Simulation summary

| formula | symmetry | functional | result |
|---|---|---|---|
| CaMg$_{2}$S$_{3}$O$_{12}$ | P6$_{3}$/m, no. 176 | r2SCAN + SOC | energy separation of the spin-split valence bands 0.00 meV; valence-band linear Rashba/Dresselhaus spin-splitting coefficient 0.00 eV Å; conduction-band spin splitting 0.00 meV; spin-splitting coefficient α for conduction electrons 0.00 eV Å |
| BaAgAsS3 | C2/m | r2SCAN+rVV10 | shortest As–S bond length 2.18 angstrom; shortest Ag–S bond length 2.49 angstrom; shortest Ba–S bond length 3.10 angstrom |
| C1b PtMnSb | - | r2SCAN | volume-normalised absorption cross-section of a small spherical particle in water over 400–700 nm 11 μm²/μm³; volume-normalised absorption cross-section of a small spherical particle in water over 700–1350 nm 16 μm²/μm³ |
| AlNi$_{4}$La$_{2}$P$_{3}$ | P-4m2, no. 115 | r2SCAN | electron occupation of the 3p subshell per aluminum atom 2.1; electron occupation of the 3p subshell per phosphorus atom 3.8; centre of gravity of the occupied P 3p states with respect to the Fermi energy -4.26 eV |
| CaPd2Sb2 | P4/nmm | r2SCAN | DOS at the Fermi level (SOC included) 0.42 per eV per atom |
| Al$_{2}$PbI$_{2}$Br$_{6}$ | C2/m, no. 12 | r2SCAN | r2SCAN band gap without spin-orbit coupling 3.39 eV |
| Mg$_{5}$Al(OH)$_{13}$·4H$_{2}$O | P1, no. 1 | r2SCAN+rVV10 | computed smallest valence-to-conduction band separation at the same k-point 3.74 eV |
| Nb$_{3}$TaMg$_{4}$N$_{8}$ | R-3m, no. 166 | r2SCAN | ε$_{2}$^inter(3 eV) 7.6; ε$_{2}$^inter(5 eV) 3.5 |